ZnSiN2 (R3m), -1% biaxial strain in the (10-10) plane by BLYP+D3(BJ) -> strain energy per atom 2.403 meV/atom, half-trace of the in-plane stress tensor (compression negative) -3.691 GPa